1. Pd1 S1 Se1 (space group P2_1/c, monoclinic): TPSS near-Fermi-level density of states (DOS, window half-width ≈ 0.4 eV) 0.235 states/eV per atom
2. Mo2 S8 Ta1 W1 (space group P3m1, trigonal): r2SCAN+D3(BJ) near-Fermi-level density of states (DOS, window half-width ≈ 0.4 eV) 0.176 states/eV per atom
3. Hf3 N1 Zn1 (space group Cmcm, orthorhombic), neutral Zn self-interstitial (Zn_i), 30-atom cell: revPBE near-Fermi-level density of states (DOS, window half-width ≈ 0.4 eV) 0.542 states/eV per atom
4. WSiC2 (space group P3m1): GGA-PBE near-Fermi-level density of states (DOS, window half-width ≈ 0.4 eV) 0.340 states/eV per atom
5. PtAgCuIn (space group Pmmm), Zn substituting for Pt, 25% Zn: vdW-DF-cx (remark: doubtful: the k-mesh, or the interpolation on it, may be too coarse) near-Fermi-level density of states (DOS, window half-width ≈ 0.4 eV) 0.326 states/eV per atom
6. nickeline (NiAs): vdW-DF-C09 near-Fermi-level density of states (DOS, window half-width ≈ 0.4 eV) 0.597 states/eV per atom
7. In2 Na1 (space group P6/mmm, hexagonal): GGA-PBE near-Fermi-level density of states (DOS, window half-width ≈ 0.4 eV) 0.405 states/eV per atom
8. Si1 Ti1 Y1 (space group P4/nmm, tetragonal): GGA-PBEsol near-Fermi-level density of states (DOS, window half-width ≈ 0.4 eV) 1.081 states/eV per atom
9. Ag3 Ga2 Zn3 (space group Amm2, orthorhombic): r²SCAN near-Fermi-level density of states (DOS, window half-width ≈ 0.4 eV) 0.245 states/eV per atom
10. fcc Hf, neutral Hf self-interstitial (Hf_i), 27-atom cell: r²SCAN near-Fermi-level density of states (DOS, window half-width ≈ 0.4 eV) 1.187 states/eV per atom
11. cubic Laves phase ZrNi2, substitutional Ti on the Zr site (Ti_Zr), 25% Ti: LDA near-Fermi-level density of states (DOS, window half-width ≈ 0.4 eV) 1.091 states/eV per atom
12. Ag6 In1 Sn1 (space group Pmm2, orthorhombic), substitutional Hg on the In site (Hg_In), 1 in 4: AM05 near-Fermi-level density of states (DOS, window half-width ≈ 0.4 eV) 0.312 states/eV per atom
13. Mo1 S4 V1 (space group P-6m2, hexagonal): WC near-Fermi-level density of states (DOS, window half-width ≈ 0.4 eV) 0.348 states/eV per atom, spin polarisation in the vicinity of the Fermi level -12.59 %, largest on-site spin moment 0.459 Bohr magnetons
14. Hf2CSn MAX phase (space group P63/mmc), O substituting for C, 1 in 8: GGA-PBE near-Fermi-level density of states (DOS, window half-width ≈ 0.4 eV) 0.358 states/eV per atom
15. C1 O1 Sc2 (space group R-3m, rhombohedral): r²SCAN near-Fermi-level density of states (DOS, window half-width ≈ 0.4 eV) 0.073 states/eV per atom
16. fluorite-type CoSi2 (space group Fm-3m, cubic), substitutional Bi on the Si site (Bi_Si), 1 in 16: GGA-PBEsol near-Fermi-level density of states (DOS, window half-width ≈ 0.4 eV) 0.312 states/eV per atom